Crystal & Space group & experiment & Theory & Result \\
\hline
tetragonal SrPt$_{2}$Al$_{4}$Sn & P4mm & - & DFT-PBE & theoretical density 7.11 g/cm3; decomposition energy (negative if stable) 60 meV per atom; E$_{coh}$ per atom 4.47 eV/atom; DOS at E$_{F}$ 0.36 per eV per atom \\
tetragonal Sm$_{2}$MgN$_{2}$S & P4/nmm & - & a learned potential, on a structure that the potential relaxed and DFT didn't & volume of the MLFF-optimized structure without DFT optimization 16.19 Å3/atom; E$_{f}$ (MLIP energy and geometry, not DFT-relaxed) -1.653 eV/atom; ML-potential decomposition energy (negative if stable, structure relaxed by the potential and not by DFT) 37 meV per atom \\
monoclinic ScHCl$_{2}$ & C2/m & - & hybrid DFT (HSE06) & theoretical minimum direct band gap 4.55 eV \\
double perovskite Sr$_{2}$MnUO$_{6}$ & - & density = 6.6 g/cm³ (distorted perovskite, from lattice constant, X-ray) & DFT (r2SCAN) & theoretical density 6.63 g/cm3; decomposition energy (negative if stable) 21 meV per atom; E$_{coh}$ per atom 6.04 eV/atom \\